When C10H5Ag2N3O4 (Cc) is calculated with r2SCAN+rVV10, the shear modulus is 11.9 GPa, the Young's modulus is 31.0 GPa, the Poisson ratio is 0.31, the density is 2.90 g/cm³, the hydrostatic bulk modulus is 17.6 GPa and the universal anisotropy index is 28.

When chrysoberyl (BeAl$_2$O$_4$) is calculated with r2SCAN shifted to the HSE06 gap, the onset of direct absorption at 1 per μm is 8.37 eV, the calculated onset above band gap is 0.04 eV, the onset of direct absorption at 10 per μm is 8.94 eV, the direct absorption at 589 nm is 0.00 per μm and the efficiency of an ideal solar cell 0.5 μm thick by direct absorption is 0.0 %.